Computed values

With r2SCAN+rVV10, we obtain for a two-layer NbS2Cl2 slab (remark: this method failed a lab check: work of separation) an interfacial work of separation of 0.230 J m-2.